Relaxed structures from a DFT study of these cases:
- an O vacancy with added NH near the interface of amorphous HfO2 on amorphous In2O3
- an O vacancy near the interface of amorphous HfO2 on amorphous In2O3

They can include metastable forms and reference structures, such as a clean host or a free molecule. Learned potentials proposed many of the starting structures, and made any amorphous part.

A periodic cell (Hf40In52O158), relaxed in r2SCAN:
250
Lattice="11 0 0 0 11 0 0 0 26.2338" pbc="T T T"
O 10.926 9.6 0.01
O 9.503 7.209 0.144
Hf 7.719 8.287 0.15
O 5.86 9.614 0.179
Hf 5.651 5.564 0.338
In 9.789 0.301 0.494
In 1.855 5.791 0.485
O 3.95 6.54 0.53
O 1.205 0.945 0.605
O 7.725 0.913 0.594
O 10.966 4.71 0.57
O 2.686 3.79 1.063
O 2.829 9.706 1.149
In 5.857 0.471 1.396
In 4.446 8.395 1.392
In 0.743 3.007 1.527
O 8.76 9.487 1.513
O 3.928 1.404 1.647
O 6.501 7.383 1.593
O 9.884 1.953 1.807
In 10.829 8.519 1.929
In 8.112 3.201 2.116
O 5.621 4.721 2.13
O 1.379 7.125 2.137
In 2.233 0.261 2.468
O 8.184 5.238 2.631
O 6.44 2.127 2.73
In 4.324 3.183 2.702
O 5.862 10.213 3.126
O 0.86 4.699 3.214
O 0.356 10.248 3.179
In 7.794 9.287 3.303
O 1.336 2.021 3.364
In 10.03 5.56 3.415
In 6.418 6.217 3.441
O 4.386 7.453 3.366
O 9.682 7.704 3.545
In 10.279 1.228 3.791
In 2.428 6.429 3.787
O 9.28 3.118 4.06
O 3.566 4.563 4.172
O 2.994 10.623 4.356
O 8.44 10.989 4.446
In 6.417 0.95 4.522
O 4.495 2.092 4.576
O 7.027 7.886 4.606
In 1.704 3.605 4.785
In 4.468 9.044 4.78
O 2.422 8.069 5.188
In 1.188 9.832 5.258
O 6.586 5.16 5.432
O 9.568 5.662 5.574
In 8.942 7.627 5.605
O 0.009 0.714 5.674
In 5.003 3.772 5.771
In 8.442 3.82 5.841
O 1.544 5.554 5.763
O 5.399 10.63 5.916
O 6.978 2.355 5.99
In 3.531 0.904 6.082
O 10.475 8.91 6.362
In 9.302 10.741 6.441
O 2.109 2.539 6.492
O 4.733 8.066 6.813
In 2.872 6.878 6.904
In 6.047 6.43 7.073
O 2.409 10.421 7.123
O 10.05 3.443 7.183
O 4.207 5.216 7.218
In 0.032 5.41 7.22
O 7.644 7.954 7.253
O 4.636 2.403 7.362
In 0.477 1.878 7.694
In 6.163 9.583 7.667
O 7.784 0.025 7.776
In 6.572 1.76 8.061
O 10.569 0.017 8.16
O 1.273 7.185 8.226
O 7.303 3.694 8.443
In 3.216 3.476 8.469
In 0.33 9.056 8.468
O 1.413 4.493 8.627
O 9.596 5.91 8.693
O 5.218 0.222 8.79
O 2.188 1.651 9.135
O 6.279 6.41 9.135
In 3.171 10.747 9.106
In 8.229 7.445 9.259
In 9.215 3.908 9.373
O 10.475 2.269 9.614
O 6.633 8.992 9.724
In 9.36 0.26 9.847
O 9.632 8.999 9.776
O 1.584 9.733 9.95
In 6.157 4.557 10.046
In 1.434 5.971 10.069
O 7.576 1.235 10.312
O 4.266 3.796 10.256
In 6.055 10.739 10.744
O 3.412 6.906 10.786
O 4.165 9.693 10.775
In 1.146 1.842 11.02
In 5.493 7.669 10.961
O 10.327 4.737 11.057
O 7.781 3.996 11.257
O 8.033 7.13 11.327
O 10.726 0.35 11.411
O 0.625 7.344 11.468
In 2.403 8.653 11.491
O 1.817 4.763 11.763
In 9.686 8.307 11.847
O 10.303 3.549 11.885
O 5.785 5.751 11.858
In 3.804 5.104 12.027
O 5.674 1.021 12.328
In 7.409 2.225 12.288
O 8.202 10.074 12.311
In 3.664 1.766 12.55
In 7.87 5.6 12.792
In 0.385 5.715 12.981
O 5.469 8.455 13.013
In 9.894 0.047 13.246
O 9.929 4.076 13.176
O 4.404 3.551 13.293
O 9.586 6.82 13.514
O 2.798 8.928 13.492
O 10.739 9.196 13.48
O 8.937 1.781 13.781
In 6.928 9.607 13.868
O 7.01 3.459 14.048
O 0.627 0.978 14.08
O 3.951 6.036 14.226
O 1.293 4.144 14.42
O 3.644 0.895 14.485
In 2.019 10.527 14.554
Hf 10.985 2.771 14.732
O 6.936 5.951 14.659
Hf 4.215 8.067 14.681
Hf 5.321 4.396 14.85
O 0.91 6.702 14.777
Hf 10.402 8.005 15.122
O 6.86 0.404 15.183
O 8.49 8.98 15.208
Hf 7.825 2.34 15.556
Hf 2.349 5.52 15.601
O 5.954 8.437 15.632
O 9.505 3.741 15.709
O 0.948 9.23 15.799
O 3.504 3.881 16.003
O 3.622 9.806 16.006
Hf 4.776 0.693 16.152
O 5.795 2.683 16.222
O 9.256 1.029 16.342
O 3.176 7.257 16.349
O 9.264 6.625 16.414
Hf 7.162 7.03 16.394
O 0.848 2.233 16.54
O 5.617 5.535 16.699
Hf 8.063 10.334 16.73
Hf 2.259 8.783 17.31
O 10.008 9.87 17.349
Hf 9.253 4.827 17.374
O 1.596 5.043 17.394
O 5.985 10.633 17.393
O 7.87 3.312 17.503
O 3.529 1.221 17.607
Hf 10.93 0.777 17.665
Hf 2.483 3.131 17.668
O 7.785 8.575 17.849
Hf 6.104 4.138 17.995
O 0.684 7.566 18.038
O 1.429 10.492 18.13
O 7.55 5.757 18.227
O 4.302 3.477 18.577
O 10.517 4.568 18.833
O 8.077 10.952 18.764
Hf 10.084 8.601 18.92
O 1.395 1.789 19.031
O 9.957 1.757 19.096
O 3.215 9.148 19.154
Hf 6.418 9.843 19.158
Hf 1.177 5.921 19.325
Hf 2.863 0.275 19.45
O 5.77 7.962 19.385
O 3.122 6.304 19.576
O 2.053 4 19.659
O 9.022 7.24 19.898
O 4.887 10.929 19.945
O 6.023 4.627 20.058
Hf 0.166 3.085 20.192
Hf 7.081 6.54 20.186
O 10.314 10.05 20.251
Hf 8.786 0.794 20.473
Hf 4.005 3.824 20.544
O 0.436 7.63 20.529
Hf 3.965 7.752 20.484
O 7.095 1.987 20.669
O 3.566 1.86 20.854
O 7.11 10.385 21.085
O 0.24 5.084 21.19
O 1.833 10.889 21.233
O 8.339 5.277 21.309
O 9.503 2.658 21.368
O 5.43 6.774 21.505
Hf 5.549 0.941 21.603
Hf 9.834 6.656 21.835
Hf 0.801 9.241 21.756
Hf 7.363 3.654 21.887
O 1.022 2.644 22.04
O 3.125 4.87 22.017
O 7.753 7.747 21.967
O 2.716 8.201 21.999
O 5.276 3.024 22.192
O 9.261 0.286 22.403
O 9.98 8.657 22.616
O 4.181 0.032 22.737
Hf 2.419 1.212 22.868
Hf 8.018 9.699 22.872
Hf 1.26 4.601 23.047
O 0.643 6.644 23.177
Hf 10.184 1.971 23.298
O 6.398 4.92 23.252
Hf 6.435 6.947 23.353
O 6.708 0.482 23.505
O 8.162 2.924 23.516
Hf 4.383 4.527 23.649
O 6.169 8.97 23.662
O 0.757 0.764 23.836
O 9.203 6.415 23.847
O 1.151 9.2 23.81
O 2.931 2.959 23.867
O 4.507 6.583 23.928
Hf 2.613 7.465 23.978
O 10.704 3.853 24.063
O 2.449 5.375 24.542
Hf 5.033 10.465 24.549
Hf 10.474 8.009 24.655
O 8.631 9.2 24.783
O 3.128 0.549 24.878
O 3.531 9.038 24.89
O 9.34 1.336 25.006
Hf 7.385 1.969 25.131
In 9.399 5.006 25.444
O 6.887 6.685 25.38
O 4.938 4.011 25.535
O 5.449 1.296 25.589
O 1.298 7.524 25.604
Hf 1.837 10.173 25.611
In 3.489 2.343 25.933
O 7.812 3.781 26.216
